{"formula": "melt-quenched amorphous Ge–Te–Se (40 at.% Ge, 8 at.% Te and 52 at.% Se)", "xc": "r²SCAN", "remark": "a learned potential made the glass", "dielectric constant κ (static)": 14.7}
{"formula": "melt-quenched amorphous zinc aluminum oxide (Al/(Zn+Al) = 0.23)", "xc": "r2SCAN+rVV10", "remark": "a learned potential made the glass", "mass density ρ_m [g cm⁻³]": 4.886, "Young's modulus [GPa]": 97.1, "cation coordination number (mean)": 4.19, "bond length (mean) [Å]": 1.939, "energy of formation from the elements [eV/atom]": -1.98}